Relaxed structures from a DFT study of Ir(EtCp)(chd) adsorbed on Ir(211) precovered with 7.7 CO per nm²

They can include metastable forms and reference structures, such as a clean host or a free molecule. Learned potentials proposed many of the starting structures, and made any amorphous part.

A slab (C27H17Ir121O14), relaxed in rev-vdW-DF2 with the first 60 atoms held:
179
Lattice="13.643 0 0 -2.7286 13.3674 0 0 0 30" pbc="T T F"
Ir 6.822 0 6
Ir -0.273 1.337 6
Ir 6.276 2.674 6
Ir -0.819 4.01 6
Ir 5.73 5.347 6
Ir -1.364 6.684 6
Ir 5.184 8.02 6
Ir -1.91 9.357 6
Ir 4.639 10.694 6
Ir -2.456 12.031 6
Ir 2.183 0.446 6.788
Ir 8.732 1.782 6.788
Ir 1.637 3.119 6.788
Ir 8.186 4.456 6.788
Ir 1.091 5.792 6.788
Ir 7.64 7.129 6.788
Ir 0.546 8.466 6.788
Ir 7.094 9.803 6.788
Ir 0 11.139 6.788
Ir 6.549 12.476 6.788
Ir 11.187 0.891 7.575
Ir 4.093 2.228 7.575
Ir 10.642 3.565 7.575
Ir 3.547 4.901 7.575
Ir 10.096 6.238 7.575
Ir 3.002 7.575 7.575
Ir 9.55 8.912 7.575
Ir 2.456 10.248 7.575
Ir 9.004 11.585 7.575
Ir 1.91 12.922 7.575
Ir 0 0 8.363
Ir 6.549 1.337 8.363
Ir -0.546 2.674 8.363
Ir 6.003 4.01 8.363
Ir -1.091 5.347 8.363
Ir 5.457 6.684 8.363
Ir -1.637 8.02 8.363
Ir 4.912 9.357 8.363
Ir -2.183 10.694 8.363
Ir 4.366 12.031 8.363
Ir 9.004 0.446 9.151
Ir 1.91 1.782 9.151
Ir 8.459 3.119 9.151
Ir 1.364 4.456 9.151
Ir 7.913 5.792 9.151
Ir 0.819 7.129 9.151
Ir 7.367 8.466 9.151
Ir 0.273 9.803 9.151
Ir 6.822 11.139 9.151
Ir -0.273 12.476 9.151
Ir 4.366 0.891 9.938
Ir 10.914 2.228 9.938
Ir 3.82 3.565 9.938
Ir 10.369 4.901 9.938
Ir 3.274 6.238 9.938
Ir 9.823 7.575 9.938
Ir 2.729 8.912 9.938
Ir 9.277 10.248 9.938
Ir 2.183 11.585 9.938
Ir 8.732 12.922 9.938
Ir 6.808 0.002 10.71
Ir 13.364 1.342 10.705
Ir 6.27 2.666 10.711
Ir 12.817 4.017 10.707
Ir 5.719 5.337 10.707
Ir 12.266 6.68 10.705
Ir 5.18 8 10.685
Ir 11.713 9.354 10.709
Ir 4.616 10.688 10.718
Ir 11.177 12.035 10.696
Ir 2.168 0.437 11.51
Ir 1.624 3.112 11.519
Ir 8.168 4.442 11.512
Ir 1.073 5.796 11.514
Ir 7.622 7.107 11.483
Ir 0.506 8.449 11.508
Ir 7.068 9.796 11.47
Ir -0.022 11.143 11.48
Ir 6.513 12.477 11.5
Ir 8.69 1.771 11.553
Ir 4.087 2.243 12.244
Ir 11.182 0.912 12.294
Ir 10.638 3.589 12.298
Ir 3.534 4.889 12.295
Ir 10.074 6.254 12.295
Ir 3.008 7.563 12.277
Ir 9.531 8.937 12.29
Ir 2.455 10.236 12.251
Ir 8.984 11.605 12.29
Ir 1.905 12.912 12.26
Ir 13.078 2.685 13.027
Ir 5.971 3.993 13.05
Ir 12.535 5.364 13.043
Ir 5.446 6.685 13.042
Ir 11.424 10.69 13.041
Ir 10.904 13.361 13.019
Ir 4.922 9.335 13.113
Ir 4.367 12.014 13.149
Ir -1.627 8.067 13.219
Ir 6.575 1.338 13.263
Ir 7.327 8.453 13.8
Ir 0.331 9.833 13.78
Ir 6.77 11.134 13.781
Ir 9.014 0.423 14
Ir 1.794 1.75 14.001
Ir 8.471 3.119 13.976
Ir 1.285 4.446 13.968
Ir 7.82 5.766 13.97
Ir 0.792 7.153 14.005
Ir -0.383 12.401 14.017
Ir 4.243 0.856 14.464
Ir 2.752 8.939 14.529
Ir 11.031 2.274 14.604
Ir 3.812 3.55 14.595
Ir 10.45 4.953 14.602
Ir 3.336 6.252 14.598
Ir 9.707 7.621 14.605
Ir 9.118 10.289 14.633
Ir 2.184 11.569 14.61
Ir 8.877 12.963 14.591
C 5.998 1.343 15.213
C 11.484 8.382 15.177
Ir 4.699 10.52 15.482
C 7.098 5.497 15.643
C 0.697 4.309 15.716
C -0.924 12.053 15.735
C 8.936 0.176 15.831
C 1.385 1.565 15.79
C 8.428 3.115 15.845
C 0.462 7.096 15.819
C 7.014 8.351 15.888
H 6.306 7.559 16.126
O -1.594 8.805 16.132
O 6.405 1.538 16.312
C 11.379 2.45 16.424
C 4.015 3.401 16.436
C 10.768 5.402 16.371
C 3.64 6.364 16.416
C 8.446 8.172 16.384
H 2.184 8.728 16.43
C 6.551 9.711 16.353
C 9.442 13.023 16.351
C 7.851 10.46 16.453
O 6.656 5.316 16.698
C 2.074 11.727 16.75
O 0.357 4.223 16.816
C 8.899 9.531 16.769
O -1.24 11.845 16.83
O 1.176 1.447 16.921
H 7.841 11.441 16.921
O 8.967 0.07 16.988
O 8.493 3.146 16.998
O 0.336 7.051 16.969
C 3.501 11.97 16.973
H 1.48 12.63 16.953
H 3.855 12.994 16.954
H 8.655 7.347 17.078
H 0.53 10.241 17.197
C 2.465 9.308 17.371
C 3.93 9.635 17.377
H 6.255 9.594 17.415
H 10.877 10.164 17.37
O 10.999 5.625 17.488
C 1.55 10.511 17.5
O 9.781 13.063 17.46
O 11.599 2.549 17.555
O 4.148 3.302 17.582
O 3.858 6.45 17.556
C 4.347 10.991 17.556
H 4.574 8.832 17.74
C 9.934 9.84 17.826
H 2.25 8.549 18.143
H 5.258 11.291 18.076
H 10.699 7.841 18.285
H 9.567 10.712 18.39
H 1.494 10.791 18.571
C 10.219 8.688 18.789
H 9.301 8.326 19.277
H 10.902 9.033 19.578

A slab (C27H17Ir121O14), relaxed in rev-vdW-DF2 with the first 60 atoms held:
179
Lattice="13.643 0 0 -2.7286 13.3674 0 0 0 30" pbc="T T F"
Ir 6.822 0 6
Ir -0.273 1.337 6
Ir 6.276 2.674 6
Ir -0.819 4.01 6
Ir 5.73 5.347 6
Ir -1.364 6.684 6
Ir 5.184 8.02 6
Ir -1.91 9.357 6
Ir 4.639 10.694 6
Ir -2.456 12.031 6
Ir 2.183 0.446 6.788
Ir 8.732 1.782 6.788
Ir 1.637 3.119 6.788
Ir 8.186 4.456 6.788
Ir 1.091 5.792 6.788
Ir 7.64 7.129 6.788
Ir 0.546 8.466 6.788
Ir 7.094 9.803 6.788
Ir 0 11.139 6.788
Ir 6.549 12.476 6.788
Ir 11.187 0.891 7.575
Ir 4.093 2.228 7.575
Ir 10.642 3.565 7.575
Ir 3.547 4.901 7.575
Ir 10.096 6.238 7.575
Ir 3.002 7.575 7.575
Ir 9.55 8.912 7.575
Ir 2.456 10.248 7.575
Ir 9.004 11.585 7.575
Ir 1.91 12.922 7.575
Ir 0 0 8.363
Ir 6.549 1.337 8.363
Ir -0.546 2.674 8.363
Ir 6.003 4.01 8.363
Ir -1.091 5.347 8.363
Ir 5.457 6.684 8.363
Ir -1.637 8.02 8.363
Ir 4.912 9.357 8.363
Ir -2.183 10.694 8.363
Ir 4.366 12.031 8.363
Ir 9.004 0.446 9.151
Ir 1.91 1.782 9.151
Ir 8.459 3.119 9.151
Ir 1.364 4.456 9.151
Ir 7.913 5.792 9.151
Ir 0.819 7.129 9.151
Ir 7.367 8.466 9.151
Ir 0.273 9.803 9.151
Ir 6.822 11.139 9.151
Ir -0.273 12.476 9.151
Ir 4.366 0.891 9.938
Ir 10.914 2.228 9.938
Ir 3.82 3.565 9.938
Ir 10.369 4.901 9.938
Ir 3.274 6.238 9.938
Ir 9.823 7.575 9.938
Ir 2.729 8.912 9.938
Ir 9.277 10.248 9.938
Ir 2.183 11.585 9.938
Ir 8.732 12.922 9.938
Ir 13.359 1.342 10.696
Ir 6.259 2.66 10.717
Ir 12.814 4.016 10.705
Ir 5.724 5.332 10.702
Ir 12.267 6.683 10.71
Ir 5.179 8 10.677
Ir 11.717 9.359 10.713
Ir 4.612 10.692 10.713
Ir 11.181 12.021 10.705
Ir 4.085 13.366 10.718
Ir 2.164 0.444 11.482
Ir 8.693 1.772 11.545
Ir 1.623 3.12 11.505
Ir 8.162 4.434 11.503
Ir 1.075 5.794 11.511
Ir 7.622 7.107 11.476
Ir 0.525 8.458 11.479
Ir 7.072 9.794 11.464
Ir -0.014 11.14 11.463
Ir 6.523 12.472 11.498
Ir 11.183 0.908 12.287
Ir 4.066 2.243 12.293
Ir 10.634 3.587 12.3
Ir 3.54 4.888 12.291
Ir 10.073 6.264 12.297
Ir 2.998 7.56 12.266
Ir 9.554 8.93 12.309
Ir 2.442 10.269 12.3
Ir 8.993 11.592 12.292
Ir 1.907 12.927 12.317
Ir 13.076 2.691 13.022
Ir 12.526 5.361 13.04
Ir 5.441 6.68 13.027
Ir 4.917 9.319 13.049
Ir 10.889 13.364 13.009
Ir 5.985 3.99 13.052
Ir 11.979 8.035 13.08
Ir 4.367 12.022 13.139
Ir 6.582 1.334 13.241
Ir 11.411 10.656 13.28
Ir 7.325 8.444 13.795
Ir 0.297 9.776 13.789
Ir 6.763 11.118 13.783
Ir -0.308 12.428 13.797
Ir 1.772 1.756 13.937
Ir 9.014 0.414 13.993
Ir 8.486 3.117 13.974
Ir 1.28 4.452 13.964
Ir 7.831 5.765 13.952
Ir 0.747 7.146 13.98
Ir 2.757 8.918 14.521
Ir 11.039 2.264 14.601
Ir 3.825 3.586 14.592
Ir 10.445 4.971 14.602
Ir 3.333 6.263 14.591
Ir 9.69 7.613 14.609
Ir 9.084 10.255 14.643
Ir 8.834 12.947 14.575
Ir 4.213 0.862 14.674
Ir 2.169 11.551 14.696
C -1.464 11.356 15.044
C 6.127 1.29 15.182
Ir 4.754 10.4 15.427
C 1.103 1.471 15.635
C 7.146 5.468 15.636
C 0.18 7.119 15.728
C 8.909 0.111 15.819
C 8.469 3.084 15.846
C 0.826 4.335 15.754
C 6.991 8.279 15.884
H 6.274 7.49 16.097
O -1.642 11.277 16.217
O 6.601 1.419 16.264
C 8.433 8.061 16.347
C 11.423 2.45 16.412
C 4.138 3.685 16.422
C 10.655 5.337 16.405
C 3.793 6.49 16.361
H 2.272 8.462 16.351
C 6.539 9.633 16.384
C 9.307 12.963 16.366
C 3.723 0.915 16.469
C 7.854 10.363 16.478
O 0.733 1.299 16.715
O 6.751 5.271 16.705
H 11.588 8.753 16.665
C 8.915 9.415 16.72
O -0.118 7.086 16.847
C 1.46 11.374 16.764
C 2.759 11.955 16.843
O 0.582 4.266 16.881
H 0.593 12.026 16.851
O 8.551 3.109 16.998
H 0.32 9.568 17.036
H 7.866 11.324 16.984
H 2.897 13.023 16.959
O 6.207 13.32 16.968
H 8.626 7.246 17.061
C 2.418 9.099 17.291
C 3.781 9.747 17.345
C 3.903 11.159 17.267
H 6.212 9.53 17.441
C 1.237 10.041 17.41
O 11.674 2.56 17.536
O 4.152 6.658 17.456
O 9.573 12.966 17.495
O 3.475 0.954 17.597
O 4.368 3.724 17.556
O 10.773 5.484 17.551
C 11.185 8.755 17.69
C 9.965 9.656 17.767
H 10.261 10.71 17.75
H 4.711 11.68 17.787
H 4.516 9.189 17.924
H 10.957 7.722 17.972
H 2.367 8.298 18.046
H -1.668 9.117 18.363
H 1.053 10.247 18.485
H 9.45 9.503 18.738

A slab (C27H17Ir121O14), relaxed in rev-vdW-DF2 with the first 60 atoms held:
179
Lattice="13.643 0 0 -2.7286 13.3674 0 0 0 30" pbc="T T F"
Ir 6.822 0 6
Ir -0.273 1.337 6
Ir 6.276 2.674 6
Ir -0.819 4.01 6
Ir 5.73 5.347 6
Ir -1.364 6.684 6
Ir 5.184 8.02 6
Ir -1.91 9.357 6
Ir 4.639 10.694 6
Ir -2.456 12.031 6
Ir 2.183 0.446 6.788
Ir 8.732 1.782 6.788
Ir 1.637 3.119 6.788
Ir 8.186 4.456 6.788
Ir 1.091 5.792 6.788
Ir 7.64 7.129 6.788
Ir 0.546 8.466 6.788
Ir 7.094 9.803 6.788
Ir 0 11.139 6.788
Ir 6.549 12.476 6.788
Ir 11.187 0.891 7.575
Ir 4.093 2.228 7.575
Ir 10.642 3.565 7.575
Ir 3.547 4.901 7.575
Ir 10.096 6.238 7.575
Ir 3.002 7.575 7.575
Ir 9.55 8.912 7.575
Ir 2.456 10.248 7.575
Ir 9.004 11.585 7.575
Ir 1.91 12.922 7.575
Ir 0 0 8.363
Ir 6.549 1.337 8.363
Ir -0.546 2.674 8.363
Ir 6.003 4.01 8.363
Ir -1.091 5.347 8.363
Ir 5.457 6.684 8.363
Ir -1.637 8.02 8.363
Ir 4.912 9.357 8.363
Ir -2.183 10.694 8.363
Ir 4.366 12.031 8.363
Ir 9.004 0.446 9.151
Ir 1.91 1.782 9.151
Ir 8.459 3.119 9.151
Ir 1.364 4.456 9.151
Ir 7.913 5.792 9.151
Ir 0.819 7.129 9.151
Ir 7.367 8.466 9.151
Ir 0.273 9.803 9.151
Ir 6.822 11.139 9.151
Ir -0.273 12.476 9.151
Ir 4.366 0.891 9.938
Ir 10.914 2.228 9.938
Ir 3.82 3.565 9.938
Ir 10.369 4.901 9.938
Ir 3.274 6.238 9.938
Ir 9.823 7.575 9.938
Ir 2.729 8.912 9.938
Ir 9.277 10.248 9.938
Ir 2.183 11.585 9.938
Ir 8.732 12.922 9.938
Ir 13.346 1.333 10.704
Ir 6.253 2.671 10.713
Ir 12.8 4.011 10.713
Ir 5.717 5.347 10.712
Ir 12.266 6.683 10.712
Ir 5.159 8.017 10.716
Ir 11.711 9.35 10.715
Ir 4.624 10.691 10.713
Ir 11.173 12.023 10.702
Ir 4.067 13.361 10.715
Ir 2.163 0.44 11.468
Ir 8.714 1.78 11.471
Ir 1.614 3.125 11.475
Ir 8.164 4.464 11.487
Ir 1.076 5.779 11.497
Ir 7.622 7.122 11.491
Ir 0.528 8.466 11.492
Ir 7.074 9.805 11.494
Ir -0.016 11.117 11.481
Ir 6.532 12.463 11.481
Ir 11.19 0.884 12.288
Ir 4.103 2.231 12.292
Ir 10.635 3.578 12.295
Ir 3.542 4.896 12.297
Ir 10.09 6.237 12.304
Ir 3.004 7.572 12.306
Ir 9.543 8.911 12.298
Ir 2.446 10.246 12.302
Ir 9 11.584 12.294
Ir 1.914 12.917 12.295
Ir 0.016 -0.001 13.079
Ir 6.554 1.335 13.114
Ir 13.091 2.659 13.07
Ir 6.004 3.993 13.073
Ir 12.543 5.355 13.077
Ir 5.447 6.692 13.085
Ir 12 8.012 13.084
Ir 4.909 9.345 13.08
Ir 11.449 10.697 13.079
Ir 4.355 12.052 13.082
Ir 8.969 0.457 13.777
Ir 1.871 1.763 13.758
Ir 8.427 3.092 13.781
Ir 0.788 7.12 13.782
Ir 7.338 8.464 13.779
Ir -0.318 12.476 13.762
Ir 1.276 4.428 13.989
Ir 7.832 5.769 13.995
Ir 0.187 9.778 14.001
Ir 6.732 11.142 13.985
Ir 4.225 0.862 14.631
Ir 10.851 2.213 14.593
Ir 3.864 3.564 14.589
Ir 10.393 4.891 14.596
Ir 3.23 6.23 14.607
Ir 9.793 7.581 14.6
Ir 2.737 8.904 14.597
Ir 9.229 10.238 14.607
Ir 2.167 11.59 14.59
Ir 8.812 12.952 14.597
C 0.757 4.163 15.743
C 7.258 5.73 15.745
C -0.399 9.668 15.749
C 6.109 11.067 15.722
C 9.839 13.126 16.132
C 4.499 3.515 16.33
C 3.636 0.803 16.387
C 11.045 2.173 16.432
C 10.919 5.031 16.371
C 3.131 8.948 16.413
C 2.353 11.701 16.433
C 3.238 6.098 16.462
C 9.851 7.648 16.458
C 9.136 10.397 16.457
H 8.244 1.386 16.849
O 0.459 3.989 16.846
O -0.751 9.603 16.848
O 5.732 11.007 16.813
O 6.925 5.742 16.853
O 10.559 13.259 17.031
O 4.96 3.49 17.396
O 3.197 0.767 17.46
O 11.316 5.119 17.457
O 3.429 8.979 17.532
O 11.22 2.155 17.58
O 3.223 6.014 17.617
O 9.874 7.672 17.616
O 9.044 10.51 17.607
O 2.47 11.764 17.586
C 8.044 0.889 17.798
H 5.851 1.281 18.105
H 8.707 4.319 18.319
H 10.043 0.018 18.372
C 6.77 0.824 18.456
C 8.99 0.162 18.594
C 8.497 4.022 19.35
H 6.478 4.732 19.366
C 6.93 0.082 19.684
H 10.611 3.437 19.701
C 5.573 13.031 19.747
H 4.202 0.879 19.838
Ir 8.191 1.915 19.751
C 7.359 4.763 20.022
C 9.601 3.503 20.103
H 7.639 5.83 20.112
H 2.703 12.102 20.304
H 6.015 12.442 20.547
C 3.122 13.064 20.65
C 4.726 0.721 20.791
H 5.12 1.69 21.128
C 9.246 2.878 21.346
C 7.032 4.154 21.403
H 3.982 0.376 21.522
H 5.96 3.921 21.476
H 3.583 12.864 21.631
C 7.844 2.895 21.654
H 9.984 2.325 21.93
H 7.248 4.876 22.213
H 7.519 2.276 22.495

A slab (C27H17Ir121O14), relaxed in rev-vdW-DF2 with the first 60 atoms held:
179
Lattice="13.643 0 0 -2.7286 13.3674 0 0 0 30" pbc="T T F"
Ir 6.822 0 6
Ir -0.273 1.337 6
Ir 6.276 2.674 6
Ir -0.819 4.01 6
Ir 5.73 5.347 6
Ir -1.364 6.684 6
Ir 5.184 8.02 6
Ir -1.91 9.357 6
Ir 4.639 10.694 6
Ir -2.456 12.031 6
Ir 2.183 0.446 6.788
Ir 8.732 1.782 6.788
Ir 1.637 3.119 6.788
Ir 8.186 4.456 6.788
Ir 1.091 5.792 6.788
Ir 7.64 7.129 6.788
Ir 0.546 8.466 6.788
Ir 7.094 9.803 6.788
Ir 0 11.139 6.788
Ir 6.549 12.476 6.788
Ir 11.187 0.891 7.575
Ir 4.093 2.228 7.575
Ir 10.642 3.565 7.575
Ir 3.547 4.901 7.575
Ir 10.096 6.238 7.575
Ir 3.002 7.575 7.575
Ir 9.55 8.912 7.575
Ir 2.456 10.248 7.575
Ir 9.004 11.585 7.575
Ir 1.91 12.922 7.575
Ir 0 0 8.363
Ir 6.549 1.337 8.363
Ir -0.546 2.674 8.363
Ir 6.003 4.01 8.363
Ir -1.091 5.347 8.363
Ir 5.457 6.684 8.363
Ir -1.637 8.02 8.363
Ir 4.912 9.357 8.363
Ir -2.183 10.694 8.363
Ir 4.366 12.031 8.363
Ir 9.004 0.446 9.151
Ir 1.91 1.782 9.151
Ir 8.459 3.119 9.151
Ir 1.364 4.456 9.151
Ir 7.913 5.792 9.151
Ir 0.819 7.129 9.151
Ir 7.367 8.466 9.151
Ir 0.273 9.803 9.151
Ir 6.822 11.139 9.151
Ir -0.273 12.476 9.151
Ir 4.366 0.891 9.938
Ir 10.914 2.228 9.938
Ir 3.82 3.565 9.938
Ir 10.369 4.901 9.938
Ir 3.274 6.238 9.938
Ir 9.823 7.575 9.938
Ir 2.729 8.912 9.938
Ir 9.277 10.248 9.938
Ir 2.183 11.585 9.938
Ir 8.732 12.922 9.938
Ir 6.809 0.002 10.713
Ir 13.362 1.343 10.707
Ir 6.269 2.665 10.713
Ir 12.812 4.014 10.711
Ir 5.72 5.337 10.705
Ir 12.265 6.679 10.707
Ir 5.182 8.002 10.679
Ir 11.711 9.354 10.71
Ir 4.612 10.687 10.72
Ir 11.181 12.037 10.699
Ir 2.169 0.44 11.507
Ir 8.72 1.77 11.519
Ir 1.619 3.116 11.511
Ir 8.171 4.451 11.505
Ir 1.066 5.798 11.512
Ir 7.625 7.106 11.487
Ir 0.504 8.451 11.511
Ir 7.074 9.797 11.468
Ir -0.02 11.14 11.477
Ir 6.519 12.473 11.494
Ir 11.184 0.921 12.297
Ir 4.078 2.239 12.294
Ir 10.62 3.584 12.307
Ir 3.522 4.89 12.29
Ir 10.083 6.254 12.296
Ir 3.008 7.57 12.265
Ir 9.539 8.944 12.294
Ir 2.444 10.257 12.264
Ir 8.991 11.612 12.292
Ir 1.888 12.933 12.312
Ir 13.078 2.678 13.047
Ir 5.972 3.992 13.042
Ir 12.524 5.358 13.049
Ir 5.45 6.685 13.032
Ir 10.905 13.365 13.028
Ir 6.53 1.306 13.056
Ir 4.926 9.325 13.098
Ir 11.445 10.698 13.058
Ir 4.363 12.014 13.148
Ir -1.625 8.06 13.224
Ir 7.33 8.458 13.801
Ir 0.333 9.828 13.784
Ir 6.77 11.135 13.775
Ir 8.971 0.416 13.987
Ir 1.843 1.756 13.961
Ir 8.38 3.088 13.967
Ir 1.285 4.45 13.964
Ir 7.818 5.763 13.969
Ir 0.799 7.15 14.004
Ir -0.331 12.424 13.986
Ir 2.759 8.938 14.523
Ir 4.402 0.903 14.591
Ir 10.947 2.268 14.604
Ir 3.816 3.579 14.605
Ir 10.393 4.925 14.603
Ir 3.365 6.269 14.595
Ir 9.71 7.623 14.6
Ir 9.127 10.298 14.627
Ir 2.203 11.57 14.642
Ir 8.851 12.97 14.585
C 11.498 8.328 15.193
Ir 4.72 10.506 15.454
C 7.798 2.799 15.698
C 0.574 4.268 15.664
C 7.25 5.522 15.702
C -0.93 12.047 15.685
C 8.84 0.141 15.807
C 1.428 1.559 15.753
C 0.506 7.058 15.824
C 7.041 8.373 15.897
H 6.346 7.573 16.146
O -1.576 8.705 16.164
C 9.416 13.117 16.341
C 4.65 1.181 16.402
C 10.665 5.422 16.368
C 3.848 6.53 16.352
C 8.477 8.209 16.386
H 2.286 8.624 16.427
C 6.568 9.736 16.35
C 11.073 2.47 16.451
C 3.697 3.767 16.453
C 7.865 10.491 16.45
O 0.135 4.142 16.725
O 7.465 2.593 16.786
O 6.924 5.371 16.803
C 8.922 9.572 16.763
C 1.949 11.599 16.787
O -1.263 11.815 16.771
O 1.238 1.445 16.887
H 7.852 11.476 16.91
C 3.347 11.957 16.947
H 3.647 12.998 16.879
O 8.846 0.035 16.965
O 0.409 6.986 16.976
H 1.266 12.424 16.987
H 8.693 7.394 17.089
H 0.52 10.009 17.187
O 4.219 6.679 17.445
C 2.522 9.217 17.372
H 6.27 9.637 17.414
C 3.957 9.657 17.383
H 10.949 10.028 17.367
O 9.767 13.203 17.444
O 4.828 1.31 17.544
O 10.875 5.684 17.481
C 1.517 10.34 17.509
C 4.289 11.04 17.495
O 11.144 2.57 17.602
O 3.563 3.859 17.599
H 4.648 8.924 17.794
C 9.958 9.887 17.813
H 5.18 11.411 18.004
H 2.369 8.436 18.136
H 9.691 10.854 18.264
H 10.476 7.876 18.511
H 1.427 10.603 18.582
C 10.062 8.814 18.902
H 9.083 8.598 19.358
H 10.731 9.166 19.699
